DFT results

According to DFT (r2SCAN), the (100) surface of PtNi6Zn2 (C2/m) (15.1 Å film) has a computed band-gap energy of 0.0 eV.